Simulation summary

Crystal & Symmetry & Case & Method & Remark & Formation energy [eV] \\
\hline
Hg5ZnSeTe5 & P1 & neutral Zn-on-Hg antisite (site 3 of 5), 36-atom cell, from the pure elements & optB88-vdW & doubtful: it includes the strain energy of another functional's geometry & -0.50 \\
monoclinic Ge$_{3}$Si$_{5}$C$_{6}$ & Cm, No. 8 & V$_\text{Si}$ (q = 0) center (site 4 of 5), 42-atom supercell, elemental reference states & LDA & doubtful: it includes the strain energy of another functional's geometry & 1.06 \\
trigonal InAl$_{3}$As$_{3}$Sb & P3m1, No. 156 & Sb$_\text{As}$ (q = 0) center (next to 4 Al), 32-atom supercell, elemental reference states & r²SCAN & - & 0.72 \\
Ca2Al3Si4 & P21 & neutral Si interstitial, 36-atom cell, from the pure elements & r²SCAN+D4 & - & 2.31 \\
tetragonal CsRbCa$_{2}$Bi$_{2}$ & P4mm, No. 99 & Bi$_\text{i}$ (q = 0) center, 24-atom supercell, elemental reference states & PET-OMat-S (machine-learned potential) & - & 1.09 \\
orthorhombic CsNa$_{2}$H$_{2}$F & Immm, No. 71 & V$_\text{Na}$ (q = 0) center, 30-atom supercell, elemental reference states & r²SCAN+D4 & - & 3.19 \\
trigonal MoRuIrO$_{6}$ & P3m1, No. 156 & H$_\text{i}$ (q = 0) center, 36-atom supercell, elemental reference states & LDA & doubtful: it includes the strain energy of another functional's geometry & 0.41 \\
monoclinic YSc$_{4}$AlN$_{6}$ & P2/m, No. 10 & V$_\text{N}$ (q = 0) center (site 4 of 4), 24-atom supercell, elemental reference states & PBEsol & - & 3.79 \\
orthorhombic SrTcO$_{3}$ & Imma, No. 74 & V$_\text{O}$ (q = 0) center (5-fold site), 30-atom supercell, elemental reference states & MACE-MPA-0 (machine-learned potential) & - & 4.54 \\
monoclinic LaAuS$_{2}$ & Pc, No. 7 & V$_\text{S}$ (q = 0) center (next to 2 Au), 32-atom supercell, elemental reference states & PBEsol & - & 2.13 \\
rhombohedral La$_{3}$MoO$_{6}$ & R$\bar{3}$, No. 148 & H$_\text{i}$ (q = 0) center, 40-atom supercell, elemental reference states & AM05 & not the ground state; doubtful: it includes the strain energy of another functional's geometry & -0.07 \\
monoclinic Fe$_{5}$CoGe$_{6}$ & P2/m, No. 10 & V$_\text{Ge}$ (q = 0) center (next to 2 Co and 4 Fe), 24-atom supercell, elemental reference states & PBEsol & - & 2.50 \\
trigonal Ge$_{6}$SSe$_{4}$Te & P3m1, No. 156 & V$_\text{Te}$ (q = 0) center, 48-atom supercell, elemental reference states & SevenNet-0 (machine-learned potential) & - & 0.70 \\
orthorhombic RuIrO$_{4}$ & Cmmm, No. 65 & V$_\text{O}$ (q = 0) center (next to 2 Ir and 1 Ru), 24-atom supercell, elemental reference states & MACE-MPA-0 (machine-learned potential) & - & 3.77 \\
tetragonal Sc$_{12}$GaAl$_{3}$ & P4/mmm, No. 123 & Sc$_\text{i}$ (q = 0) center, 32-atom supercell, elemental reference states & PBEsol & - & 3.34 \\
cesium platinum chloride (Cs₂PtCl₄) & P4/mmm & V_Cl (q = 0), 28-atom supercell, elemental reference states & WC & doubtful: it includes the strain energy of another functional's geometry & 3.21 \\
TaRhP & P31m & neutral P vacancy (3-fold site), 27-atom cell, from the pure elements & PBEsol & - & 3.93 \\
tetragonal Ta$_{2}$Pd$_{9}$Zn & P4/mmm, No. 123 & V$_\text{Ta}$ (q = 0) center, 24-atom supercell, elemental reference states & BEEF-vdW & doubtful: it includes the strain energy of another functional's geometry & 2.19 \\
tetragonal Rb$_{2}$GeCl$_{4}$Br$_{2}$ & I4/mmm, No. 139 & V$_\text{Rb}$ (q = 0) center, 36-atom supercell, elemental reference states & PBEsol & - & 4.93 \\
trigonal Hf$_{3}$S$_{4}$Te$_{2}$ & P$\bar{3}$m1, No. 164 & H$_\text{i}$ (q = 0) center, 36-atom supercell, elemental reference states & PET-OMat-S (machine-learned potential) & doubtful: it includes the strain energy of another functional's geometry & 0.74 \\
trigonal Bi$_{4}$Sb$_{2}$Se$_{3}$Te$_{6}$ & P3m1, No. 156 & Bi$_\text{Sb}$ (q = 0) center (next to 3 Se and 3 Te), 60-atom supercell, elemental reference states & SevenNet-0+D3(BJ) (machine-learned potential) & - & -0.33 \\
In6Ga2P3As5 & P1 & neutral As vacancy (site 2 of 5), 32-atom cell, from the pure elements & PBEsol & - & 2.18 \\
trigonal InAl$_{2}$PSb$_{2}$ & P3m1, No. 156 & V$_\text{P}$ (q = 0) center, 54-atom supercell, elemental reference states & r²SCAN & - & 2.14 \\
orthorhombic UWB$_{4}$ & Cmmm, No. 65 & V$_\text{U}$ (q = 0) center, 24-atom supercell, elemental reference states & r²SCAN & doubtful: it includes the strain energy of another functional's geometry & 4.34 \\